We ran r2SCAN+rVV10 on Hf5Sn7O24 (Pmmm) and found that its formation enthalpy is -2.7 eV/atom.
When CdPdIn2Te4 (I-42m) is calculated with r2SCAN, the formation enthalpy is -0.4 eV/atom.